DFT results

* antifluorite Mg2Si, (111) surface plane, slab thickness = 11.0 Å: PBE ionisation energy 3.31 eV
* Mo4SeS3Te4, sheet: PBEsol (remark: doubtful) ionisation energy 5.82 eV